First-principles data

DD-PBE0 on HSE06 geometries run on diamond cubic elemental silicon, Au–C defect pair (Au_Si–C_Si), charge 0, spin 1/2, about Cs symmetry, nucleus: Si with 3 Si at 2.35 Å and 1 Au at 2.52 Å, with the most spin finished: spin density integrated over the atom's Voronoi cell = 0.252 electrons
DD-PBE0 on HSE06 geometries run on 3C-carborundum (space group F-43m, cubic), Cl substitutional on C (Cl_C), 3C polytype, charge +2, spin 1/2, about Td symmetry, nucleus: Si with 3 C at 1.82 Å and 1 Cl at 2.31 Å, with the most spin, mean of 4 alike (remark: the cell is far too small for this state) finished: spin density integrated over the atom's Voronoi cell = 0.051 electrons
HSE06 run on monoclinic hafnium dioxide, Si–vacancy defect pair (Si_Hf–V_O), charge -1, spin 1/2, on the O site with 3 Hf at a mean 2.08 Å, about C1 symmetry, nucleus: Si with 2 O at 1.70 to 1.74 Å and 1 Hf at 2.75 Å, part of the defect and with the most spin finished: spin density integrated over the atom's Voronoi cell = 0.514 electrons, atomic s spin population ρs (PAW sphere) = 0.087 electrons, p-projected spin magnetization within the atom's PAW sphere = 0.172 electrons, atomic d spin population ρd (PAW sphere) = 0.004 electrons
HSE06 run on beta-Si3N4 (space group P63/m), interstitial Ta, charge -2, spin 1/2, about C1 symmetry, nucleus: Si with 4 N at 1.80 to 1.95 Å and 1 Ta at 2.46 Å, 2.46 Å from the atom with the most spin (remark: a lower, rearranged state exists) finished: spin density integrated over the atom's Voronoi cell = 0.005 electrons, atomic s spin population ρs (PAW sphere) = -0.003 electrons, p-projected spin magnetization within the atom's PAW sphere = -0.002 electrons, atomic d spin population ρd (PAW sphere) = 0.002 electrons